Computed values

crystal	space group	functional	result
Ta3Sn	Pm-3n	PET-OMat-S (machine-learned potential)	bulk modulus 177 GPa
CaSiSeO6	P312, trigonal	HSE06	formation energy -2.02 eV per atom
ZnLi3Ir8Ge4	I4/mmm, tetragonal	MACE-MPA-0 (machine-learned potential)	shear modulus (Hill average) 73.21 GPa; Young's modulus (Hill average) 194.0 GPa; elastic constant C11 275.2 GPa; elastic constant C12 168.0 GPa; elastic constant C13 122.3 GPa; elastic constant C33 288.0 GPa
Cd7S2Se2Te3	R3m, rhombohedral	r2SCAN	hole mass (harmonic mean over directions) 0.277 m_e